Simulation summary

CuP2 (P21/c), +0.75% shear strain between [010] and [001] by LDA (remark: doubtful) → harmonic mean of the directional hole effective masses 0.358 m_e
orthorhombic SiO2 (Ama2, orthorhombic), ε_biax = +2% in the (100) plane by LDA → harmonic mean of the directional hole effective masses 3.482 m_e